Crystal  Symmetry  Case  Theory  Result
RhAgF$_{6}$  R$\bar{3}$, #148  Pb dopant on an Ag site, 1 in 4  vdW-DF2  DOS within ~0.4 eV of E$_{F}$ 0.627 states/eV per atom; degree of spin polarisation around E$_{F}$ -51.74 %; total spin moment m$_{s}$ of the cell 6.981 μB; largest single-site spin moment (m$_{max}$) 0.839 μB
Bi$_{5}$S$_{7}$  C2/m, #12  neutral Bi monovacancy (site 1 of 3), 36-atom cell  HSE06  DOS within ~0.4 eV of E$_{F}$ 0.001 states/eV per atom
MnNiFe$_{6}$Co$_{6}$  Amm2, #38  -  r²SCAN  DOS within ~0.4 eV of E$_{F}$ 0.554 states/eV per atom; degree of spin polarisation around E$_{F}$ -51.75 %; largest single-site spin moment (m$_{max}$) 3.575 μB; E$_{mix}$ (ref. MnFe$_{3}$Co$_{3}$ and NiFe$_{3}$Co$_{3}$, both Fmm2) -39.67 meV per atom
YTaGe  I4/mmm, #139  -  r2SCAN-L  DOS within ~0.4 eV of E$_{F}$ 0.856 states/eV per atom
CrIr  P$\bar{6}$m2, #187  Rh dopant on an Ir site, 1 in 18  HSEsol  DOS within ~0.4 eV of E$_{F}$ 0.654 states/eV per atom
SrPbCuO$_{2}$F$_{2}$  Cmcm, #63  -  PBEsol  DOS within ~0.4 eV of E$_{F}$ 0.244 states/eV per atom; E$_{mix}$ (ref. Sr$_{2}$CuO$_{2}$F$_{2}$ and Pb$_{2}$CuO$_{2}$F$_{2}$, both I4/mmm) -6.758 meV per atom
Sc5SbP3Se  Cm  -  r²SCAN  DOS within ~0.4 eV of E$_{F}$ 0.230 states/eV per atom; E$_{mix}$ (ref. Sc$_{5}$Sb$_{4}$Se and Sc$_{5}$P$_{4}$Se, both I4/m) 43.12 meV per atom
Ca5Ag  C2/m  -  r2SCAN+SOC  DOS within ~0.4 eV of E$_{F}$ 1.002 states/eV per atom
La2Ag4ZnAl3  C222  neutral Al vacancy (5-fold site), 30-atom cell  PBEsol  DOS within ~0.4 eV of E$_{F}$ 0.707 states/eV per atom
TaW$_{3}$Se$_{7}$Te  P3m1, #156  neutral W monovacancy (site 3 of 3), 48-atom cell  rev-vdW-DF2  DOS within ~0.4 eV of E$_{F}$ 0.451 states/eV per atom
Ta$_{5}$Nb$_{2}$C$_{7}$  R$\bar{3}$m, #166  vanadium dopant on a Ta site (site 2 of 3), 6.67% V  PBEsol  DOS within ~0.4 eV of E$_{F}$ 0.344 states/eV per atom
Pt$_{7}$Cu  Fm$\bar{3}$m, #225  -  r2SCAN+SOC  DOS within ~0.4 eV of E$_{F}$ 1.068 states/eV per atom